Computed values

Compound & Symmetry & System & Theory & Result & expt. \\
\hline
monoclinic Cr2P & P21/m, No. 11 & (100) slab & r²SCAN & work function 4.63 eV & - \\
monoclinic Sc3In2Te6 & C2/m, No. 12 & - & r2SCAN+rVV10 & shear modulus 23 GPa; Young's modulus 58 GPa & - \\
hexagonal ZrI2 & P63/mmc, No. 194 & - & r2SCAN+rVV10 & energy of formation -1.02 eV per atom & ZrI2 (phase not stated): formation enthalpy -259.41 kJ/mol (298 K) \\
trigonal Ni5Ta4O15 & P-3, No. 147 & - & HSE & volume 10.6 Å³ per atom & - \\
AgAl3As2Te2 & P-4m2 & - & r2SCAN+rVV10 & energy of formation -0.47 eV per atom & - \\
orthorhombic LaNiInH2 & Amm2, No. 38 & - & r²SCAN & shear modulus 37 GPa; Young's modulus 96 GPa & - \\
trigonal AlSiCN & P3m1, No. 156 & - & HSE & theoretical band gap 3.43 eV & - \\
monoclinic NaTi6O11 & C2/m, No. 12 & - & r²SCAN & density 3.73 g/cm³; cohesive energy 6.47 eV/atom; states at Fermi level 0.251 per eV per atom & - \\